First-principles data

Crystal  Space group  Case  Functional  Remark  Electron affinity [eV]  experiment
ordered Ge$_{0.5}$Si$_{0.5}$O$_2$(001) surface  P2$_1$/c, #14  9.4 Å slab  PBE  -  4.46  -
PbSn$_4$Se$_5$(110) surface  I4/mmm, #139  6.0 Å slab  PBE  -  3.33  -
PbSbAsO6  P312  (11-20) surface, 10.4 Å film  HSE06@PBE  -  4.42  -
Pb$_2$SnTiO$_6$(100) surface  I4/m, #87  8.5 Å slab  PBEsol  -  4.23  -
cotunnite-type CaF$_2$(001) surface  -  3.5 Å slab  PBE0@PBE  -  0.98  -
rhombohedral Bi2Se3  R-3m  sheet, 1 layer  PBE+D3  -  4.99  -
β-Sn$_3$N$_4$(0001) surface  -  8.6 Å slab  PBE  -  5.63  -
ordered Sn$_{0.125}$Si$_{0.875}$(010) surface  Cmm2, #35  H-passivated thin film, t = 19.0 Å  PW91  -  3.95  -
KSbO$_3$(11$\bar{2}$0) surface  R$\bar{3}$, #148  11.0 Å slab  HSE06  -  3.57  -
ordered Sc$_{0.75}$Al$_{0.25}$N(11$\bar{2}$0) surface  R$\bar{3}$m, #166  6.2 Å slab  HSE06  -  1.98  -
NaCl-type NaH(110) surface  -  8.5 Å slab  PBE0@PBE  -  0.87  -
zincblende InP(110) surface  -  10.5 Å slab  SCAN  -  4.11  electron affinity = 4.38 eV (single crystal, (110) face, photoelectric threshold minus gap)
ordered Ga$_{0.4}$Al$_{0.6}$P$_{0.8}$As$_{0.2}$(11$\bar{2}$0) surface  R3m, #160  3.9 Å slab  PBE  -  3.72  -
Zr2TiS3Se3  R3  sheet, 1 layer  LDA  doubtful  5.64  -
stishovite (SiO$_2$)  P4$_2$/mnm, #136  (001)-oriented surface, 5.4 Å slab  r2SCAN  -  3.26  SiO2 (amorphous): electron affinity = 0.9 eV (298 K)
PbF$_2$(001) surface  P2$_1$2$_1$2$_1$, #19  16.1 Å slab  PW91  -  2.22  -
thortveitite-type Sc$_2$Si$_2$O$_7$(110) surface  -  10.1 Å slab  r2SCAN  -  2.74  -
InGa$_2$P$_3$(010) surface  Imm2, #44  11.8 Å slab  HSE06@PBE  doubtful: the k-points may have missed a band edge, or a crossing of bands  4.15  -
SnGe  F-43m  (110) surface, 4.4 Å film, hydrogen-capped  PBE  -  3.53  -
Si$_3$GeSn$_2$(100) surface  Imm2, #44  H-passivated thin film, t = 4.1 Å  PBE  -  3.31  -
YSc$_3$InN$_5$(010) surface  Imm2, #44  9.2 Å slab  PBEsol  -  3.17  -
hexagonal-diamond Ge(10$\bar{1}$0) surface  P6$_3$/mmc, #194  H-passivated thin film, t = 3.5 Å  LDA  -  2.94  -
ordered InTe$_{0.25}$Se$_{0.5}$S$_{0.25}$  Pm, #6  nanosheet, 1 monolayer  PBEsol+D3(BJ)  doubtful  4.28  -
ordered PtS$_{0.25}$Se$_{1.75}$  -  Pt-site Sb (Sb$_{Pt}$) (site 1 of 3) in a sheet, 1 in every 8 substituted  HSE06  doubtful  4.45  -
ordered Sn$_{0.5}$Si$_{0.5}$O$_2$(100) surface  P$\bar{4}$2$_1$m, #113  9.1 Å slab  PBEsol  -  5.28  -
beta-Ge$_3$N$_4$(0001) surface  P6$_3$/m, #176  7.8 Å slab  revTPSS  -  5.13  -
α-SnO  P4/nmm, #129  nanosheet, 4-layer  PBE+D3(BJ)  -  3.93  SnO (P4/nmm): electron affinity = 3.8 eV (printed film about 4 nm thick, UPS)
RbTlTe(010) surface  Pnma, #62  10.2 Å slab  HSE06@PBE  -  2.30  -
SnO2  P3221  (0001) surface, 6.4 Å film  PBE  -  6.58  SnO2 (P42/mnm): electron affinity = 4.8 eV
3R-MoSSe  -  nanosheet, 1 monolayer  rVV10  doubtful  3.90  -
Rb$_2$PdC$_2$(11$\bar{2}$0) surface  P$\bar{3}$m1, #164  10.9 Å slab  PBE  -  1.34  -
B2 CsCl(110) surface  -  5.8 Å slab  HSE06@PBE  -  0.87  -